Computed values

Y2TaReB8 (Pmc2_1, No. 26), temperature: 300
functional: DFT (r2SCAN)
c-axis lattice thermal conductivity at 300 K from the Boltzmann transport equation with r2SCAN: 32.54 W/mK

ordered Hg0.5Cd0.5Te (P3m1, No. 156)
functional: DFT (r2SCAN)
c-axis lattice thermal conductivity at 300 K from the Boltzmann transport equation with r2SCAN: 1.09 W/mK

YAgTe2 (P-42_1m, No. 113), temperature: 300
functional: r2SCAN+rVV10
c-axis lattice thermal conductivity at 300 K from the Boltzmann transport equation with r2SCAN: 1.14 W/mK

Cs2Li2SnO4 (P-1, No. 2), temperature: 300
functional: DFT (r2SCAN)
c-axis lattice thermal conductivity at 300 K from the Boltzmann transport equation with r2SCAN: 0.76 W/mK